Calculations on C₆H₁₁NO (C2/c) with r2SCAN+rVV10 yield an energy offset between the first and second valence bands of 0.02 eV.